According to r2SCAN meta-GGA, tetragonal Sr$_2$MgSe$_2$F$_2$ (space group I4/mmm) has a volume per atom of 20.7 Å^3/atom.

According to r2SCAN meta-GGA, Sc2Zr3CoNi4Sn5 (space group C2) (remark: the magnetic order is undecided) has a max. atomic moment of 1.67 μ_B, a saturation magnetization of 0.08 T, a Fermi-level spin polarization magnitude of 8 % and a min(E$_{non}$-FM) − E$_{FM}$ of -1 meV per magnetic atom.